r²SCAN predicts that a neutral Sn-on-Au antisite in AuSnSb (space group P3m1) (27-atom cell) has a mean outward shift of the defect site's first shell of neighbours of 0.185 Å and a largest shift of a host atom of 0.235 Å.
r²SCAN predicts that a neutral Ga-on-Ir antisite in Mn2IrCo3Ga2 (space group P-4m2) (32-atom cell) has a mean outward shift of the defect site's first shell of neighbours of 0.040 Å and a largest shift of a host atom of 0.057 Å.
r²SCAN+D3(BJ) gives Vac_S× in LaCu₂Bi₂S₂O₄ (space group I4/mmm, No. 139) (33-atom supercell) a mean outward shift of the defect site's first shell of neighbours of 0.335 Å and a largest shift of a host atom of 0.349 Å.
r²SCAN predicts that Vac_Ba× in BaCuSn (space group P-6m2, No. 187) (24-atom supercell) has a mean outward shift of the defect site's first shell of neighbours of 0.029 Å and a largest shift of a host atom of 0.118 Å.
r²SCAN gives Vac_Zn× (5-fold site) in Ca₂Zn₃GaGe₄ (space group P-4m2, No. 115) (30-atom supercell) a mean outward shift of the defect site's first shell of neighbours of -0.206 Å and a largest shift of a host atom of 0.212 Å.
r²SCAN gives Vac_O× (next to 2 Mg) in MgAc₂O₄ (space group I4/mmm, No. 139) (35-atom supercell) a mean outward shift of the defect site's first shell of neighbours of -0.046 Å and a largest shift of a host atom of 0.055 Å.
r²SCAN gives a neutral As-on-Se antisite in La4BiAs2Se (space group P2/m) (32-atom cell) a mean outward shift of the defect site's first shell of neighbours of -0.056 Å and a largest shift of a host atom of 0.057 Å.
r²SCAN predicts that Vac_Cs× in CsPbIrH₆ (space group P3m1, No. 156) (72-atom supercell) has a mean outward shift of the defect site's first shell of neighbours of -0.046 Å and a largest shift of a host atom of 0.880 Å.
GGA-PBEsol gives a neutral Se-on-Ge antisite (site 6 of 6) in Ge6SSe4Te (space group P1) (24-atom cell) a mean outward shift of the defect site's first shell of neighbours of 0.120 Å and a largest shift of a host atom of 0.356 Å.
r²SCAN gives a neutral Al vacancy in CaCuZnAl (space group R3m) (32-atom cell) a mean outward shift of the defect site's first shell of neighbours of -0.064 Å and a largest shift of a host atom of 0.148 Å.
r²SCAN predicts that a neutral Ta vacancy (site 1 of 3) in Ta3NbC (space group P-1) (30-atom cell) has a mean outward shift of the defect site's first shell of neighbours of -0.178 Å and a largest shift of a host atom of 0.193 Å.
r²SCAN gives a neutral Pb vacancy (site 1 of 4) in Pb7SnS8 (space group P4/mmm) (32-atom cell) (remark: doubtful: a reported test of magnetic order or of stability may not show what is said of it) a mean outward shift of the defect site's first shell of neighbours of 0.058 Å and a largest shift of a host atom of 0.122 Å.